Simulation summary

C14 HfAl2 by r2SCAN+rVV10 → plasma energy along the a direction 2.12 eV, b-axis plasma energy ħω_p 2.12 eV, plasma frequency ωp along c 2.46 eV, intraband plasma frequency maximised over crystal directions 2.46 eV
YTlSn (space group I41/amd, no. 141) by r2SCAN+rVV10 → plasma energy along the a direction 4.33 eV, b-axis plasma energy ħω_p 4.33 eV, plasma frequency ωp along c 3.34 eV, intraband plasma frequency maximised over crystal directions 4.33 eV
In4SnBi4 (space group I4/m, no. 87) by r2SCAN+rVV10 → plasma energy along the a direction 6.04 eV, b-axis plasma energy ħω_p 6.04 eV, plasma frequency ωp along c 6.35 eV, intraband plasma frequency maximised over crystal directions 6.35 eV
Pt3Pb2Te2 (space group Pmmn, no. 59) by r2SCAN+rVV10 → plasma energy along the a direction 3.53 eV, b-axis plasma energy ħω_p 3.35 eV, plasma frequency ωp along c 2.45 eV, intraband plasma frequency maximised over crystal directions 3.53 eV
HfBeBi (space group P4/nmm, no. 129) by r2SCAN+rVV10 → plasma energy along the a direction 4.63 eV, b-axis plasma energy ħω_p 4.63 eV, plasma frequency ωp along c 4.31 eV, intraband plasma frequency maximised over crystal directions 4.63 eV
Bi3O5 (space group C2/m, no. 12) by r2SCAN → plasma energy along the a direction 1.33 eV, b-axis plasma energy ħω_p 1.09 eV, plasma frequency ωp along c 3.81 eV
RbBa2Bi2O7 (space group I4mm, no. 107) by r2SCAN → plasma energy along the a direction 3.08 eV, b-axis plasma energy ħω_p 3.08 eV, plasma frequency ωp along c 0.18 eV
BiPtSe (space group P213, no. 198) by r2SCAN+rVV10 → plasma energy along the a direction 3.46 eV, b-axis plasma energy ħω_p 3.46 eV, plasma frequency ωp along c 3.46 eV, intraband plasma frequency maximised over crystal directions 3.46 eV
Zr4AsTe5 (space group P3m1, no. 156) by r2SCAN+rVV10 → plasma energy along the a direction 3.31 eV, b-axis plasma energy ħω_p 3.31 eV, plasma frequency ωp along c 0.43 eV, intraband plasma frequency maximised over crystal directions 3.31 eV
Pd4Au3Ga (space group I4/mmm, no. 139) by r2SCAN+rVV10 → plasma energy along the a direction 4.05 eV, b-axis plasma energy ħω_p 4.05 eV, plasma frequency ωp along c 4.29 eV, intraband plasma frequency maximised over crystal directions 4.29 eV
L12-ordered AgAu3 by r2SCAN+rVV10 → plasma energy along the a direction 8.48 eV, b-axis plasma energy ħω_p 8.48 eV, plasma frequency ωp along c 8.48 eV, intraband plasma frequency maximised over crystal directions 8.48 eV
Ta3Pd2 (space group I4/mmm, no. 139) by r2SCAN+rVV10 → plasma energy along the a direction 5.52 eV, b-axis plasma energy ħω_p 5.52 eV, plasma frequency ωp along c 3.14 eV, intraband plasma frequency maximised over crystal directions 5.52 eV
BaIn (space group Cmcm, no. 63) by r2SCAN+rVV10 → plasma energy along the a direction 1.89 eV, b-axis plasma energy ħω_p 1.98 eV, plasma frequency ωp along c 2.12 eV, intraband plasma frequency maximised over crystal directions 2.12 eV
NbMo3 (space group Fm-3m, no. 225) by r2SCAN+rVV10 → plasma energy along the a direction 7.61 eV, b-axis plasma energy ħω_p 7.61 eV, plasma frequency ωp along c 7.61 eV, intraband plasma frequency maximised over crystal directions 7.61 eV
Li3MgGe (space group R3m) by r2SCAN+rVV10 → plasma energy along the a direction 4.33 eV, b-axis plasma energy ħω_p 4.33 eV, plasma frequency ωp along c 4.66 eV, intraband plasma frequency maximised over crystal directions 4.66 eV
TlPb2Se3 (space group Immm, no. 71) by r2SCAN+rVV10 → plasma energy along the a direction 2.54 eV, b-axis plasma energy ħω_p 3.66 eV, plasma frequency ωp along c 2.65 eV, intraband plasma frequency maximised over crystal directions 3.66 eV
Ag2Br3 (space group R-3c, no. 167) by r2SCAN+rVV10 → plasma energy along the a direction 1.92 eV, b-axis plasma energy ħω_p 1.92 eV, plasma frequency ωp along c 2.44 eV, intraband plasma frequency maximised over crystal directions 2.44 eV
InSbSe4 (space group P2/m, no. 10) by r2SCAN+rVV10 → plasma energy along the a direction 0.73 eV, b-axis plasma energy ħω_p 1.05 eV, plasma frequency ωp along c 0.84 eV, intraband plasma frequency maximised over crystal directions 1.05 eV
Hf3Zn5 (space group Cmmm) by r2SCAN+rVV10 → plasma energy along the a direction 3.65 eV, b-axis plasma energy ħω_p 4.00 eV, plasma frequency ωp along c 3.26 eV, intraband plasma frequency maximised over crystal directions 4.00 eV
Lu2NiSn2 (space group C2/m, no. 12) by r2SCAN+rVV10 → plasma energy along the a direction 2.87 eV, b-axis plasma energy ħω_p 3.22 eV, plasma frequency ωp along c 2.79 eV, intraband plasma frequency maximised over crystal directions 3.22 eV
1T-LiTiS2 (space group P-3m1, no. 164) by r2SCAN+rVV10 → plasma energy along the a direction 2.97 eV, b-axis plasma energy ħω_p 2.97 eV, plasma frequency ωp along c 1.26 eV, intraband plasma frequency maximised over crystal directions 2.97 eV
Li2YTa2O7 (space group I4/mmm, no. 139) by r2SCAN → plasma energy along the a direction 3.43 eV, b-axis plasma energy ħω_p 3.43 eV, plasma frequency ωp along c 0.13 eV
BaGa (space group R-3m, no. 166) by r2SCAN+rVV10 → plasma energy along the a direction 1.60 eV, b-axis plasma energy ħω_p 1.60 eV, plasma frequency ωp along c 1.46 eV, intraband plasma frequency maximised over crystal directions 1.60 eV
NaPb4S5 (space group Immm, no. 71) by r2SCAN+rVV10 → plasma energy along the a direction 2.02 eV, b-axis plasma energy ħω_p 3.41 eV, plasma frequency ωp along c 1.58 eV, intraband plasma frequency maximised over crystal directions 3.41 eV